Simulation summary

Within B3LYP-D4/C-PCM, rupture of the Si–O linkage of Si(OSiH3)2F-OSiH3 (a molecular model of SiO2) on attack by HF together with HCl in water (reactants plus 3 explicit H2O, preformed etchant complex conc. 1 M, associative mechanism) (remark: this method missed its lab check) is found to have a Gibbs energy rise at 25 °C (between the two points that set ωB97M-V's barrier) of 69.0 kJ/mol.
The (C_O–Mg_Hf) defect complex in monoclinic HfO2 (P21/c, monoclinic) (charge +2, on the O site with 3 Hf at 2.04 to 2.14 Å, atom: O with 1 C at 1.31 Å, 1 Mg at 2.23 Å and 2 Hf at 2.42 to 2.63 Å, 1.3 Å from the defect) was studied in HSE06 ΔSCF on r2SCAN geometries (remark: such values missed their lab check), where its core-level O 1s binding-energy shift (relative to the same site in the perfect crystal) equals 2.90 eV and its core-level O 1s binding-energy shift (relative to the mean over O's sites in the perfect crystal) equals 2.64 eV.
the gas-phase reaction Al(NEtMe)3 + H2O → Al(NEtMe)2(OH) + HNEtMe was studied in CCSD(T)//PBE0-D3(BJ) (remark: not checked against measurements; the reactants first form a complex; the barrier from the reactants' complex may be much higher), where its activation enthalpy at 298 K (one step, from separated reactants) equals -50.7 kJ/mol.
Within ωB97X-D3(BJ), gaseous Ru(CO)4⁻ (doublet, anion of: tetracarbonylruthenium) is found to have a Hirshfeld charge on the Ru atom of 0.05 e, a least positive Hirshfeld charge on one carbonyl ligand of -0.27 e, a most positive Hirshfeld charge on one carbonyl ligand of -0.26 e, a Hirshfeld spin population on the Ru atom of 0.31, a lowest Hirshfeld spin population on one carbonyl ligand of 0.11 and a highest Hirshfeld spin population on one carbonyl ligand of 0.24.
Within harmonic transition-state theory on rev-vdW-DF2, CFO* → CO* + F* on Mo(110) (remark: this method missed its lab check on barriers) is found to have a log10 of the forward rate constant in s⁻¹ (200 °C) of 11.0, a log10 of the forward rate constant in s⁻¹ (300 °C) of 11.3, a log10 of the forward rate constant in s⁻¹ (400 °C) of 11.5 and a log10 of the backward rate constant in s⁻¹ (300 °C, per site at unit coverages) of -1.1.
Within HISS, interstitial B in diamond cubic Si (Fd-3m) (net spin 0 μB at charge +1 and 1 μB at charge 0) (remark: one charge is never the lowest (negative U); the carrier changes its orbital on the way; from an extrapolated curve; such barriers missed their lab check, and real ones can be far lower) is found to have a classical capture barrier from the configuration-coordinate curves (electron capture at charge +1) of 0.13 eV, a Marcus capture barrier (electron capture at charge +1) of 0.07 eV and a Marcus capture barrier (hole capture at charge 0) of 0.03 eV.
the third intermediate in the aqueous cleavage of the Si-N bond of Si(NHSiH3)3-NH2 (a cluster model of silicon nitride) by HO2⁻ (keeping its O-O bond) (3 further explicit waters, etchant at 1 mol/L, associative path; at this point: adduct) was studied in B3LYP-D4/C-PCM, where its Si-N distance (bond to the leaving group) equals 2.052 Å.
Within HSE06, wurtzite Zn0.67Mg0.33O doped with Y (12.5% of cation sites), charge-compensated by cation vacancies (6.25% of cation sites) (fully relaxed, single Zn23Mg16Y6O48 SQS) (remark: not checked against measurements) is found to have a static permittivity perpendicular to c (at fixed strain) of 7.83 and a static permittivity along c (at fixed strain) of 11.64.